Simulation summary

Compound; System; Functional; Remark; Mean initial-state chemical shift in O 1s binding energy with respect to the same sites in the defect-free host [eV]
Ga-Zn-O in the amorphous phase (Ga:Zn at. ratio 1:2); "10 non-hydroxyl O atoms (those within 4 Å of the defect) at interstitial H (charge +1; as a hydroxyl; nearest metals Zn at 2.3 Å, Zn at 2.4 Å, Ga at 2.5 Å, Zn at 2.8 Å and Zn at 3.0 Å)"; r2SCAN; "not checked against measurements; a learned potential made the glass; without the cell's charged background, about 0.2 eV higher per unit of positive charge"; -0.03